The (110) surface of TiMnIrSn (F-43m) (4.4 Å film) was studied in r2SCAN+rVV10 (remark: doubtful: it includes the strain energy of another functional's geometry), where its surface energy equals 1.4 J/m2.

Hf3ZrIn3(0001) surface (P63/m) (film 12.5 angstroms in thickness) was studied in HISS (remark: doubtful: it includes the strain energy of another functional's geometry), where its surface energy equals 1.4 J/m2.

TaMo2CN2(11-20) surface (P-6m2) (film 4.3 angstroms in thickness) was studied in HISS (remark: doubtful: it includes the strain energy of another functional's geometry), where its surface energy equals 3.5 J/m2.

The (101) surface of IrIn2 (I4/mcm) (6.4 Å film) was studied in DFT (PBEsol), where its surface energy equals 1.0 J/m2.

CaScTiPt2(100) surface (I-4m2) (film 13.1 angstroms in thickness) was studied in HSE06 hybrid DFT (remark: doubtful: it includes the strain energy of another functional's geometry), where its surface energy equals 1.3 J/m2.

The (10-10) surface of Mg2Cu3P (P63/mmc) (8.6 Å film) was studied in r2SCAN meta-GGA, where its surface energy equals 1.1 J/m2.

Within DFT (PBEsol), WAg(100) surface (Cmme) (film 9.4 angstroms in thickness) is found to have a surface energy of 2.1 J/m2.

Within HSE12s, Sr3Cu2Ge3(110) surface (Cmcm) (film 7.9 angstroms in thickness) (remark: doubtful: it includes the strain energy of another functional's geometry) is found to have a surface energy of 0.8 J/m2.

CaTaIr(100) surface (P4/nmm) (film 8.9 angstroms in thickness) was studied in r2SCAN meta-GGA, where its surface energy equals 1.7 J/m2.

Within optB88-vdW, Ti3Mo2Al(110) surface (P4/mmm) (film 9.1 angstroms in thickness) (remark: doubtful: it includes the strain energy of another functional's geometry) is found to have a surface energy of 2.3 J/m2.

strontium hexafluorotitanate(11-20) surface (R-3m) (film 14.3 angstroms in thickness) was studied in r2SCAN meta-GGA, where its surface energy equals 0.2 J/m2.

Within HSE06 hybrid DFT, Mg2LaAs2(11-20) surface (P-3m1) (film 10.9 angstroms in thickness) (remark: doubtful: it includes the strain energy of another functional's geometry) is found to have a surface energy of 0.9 J/m2.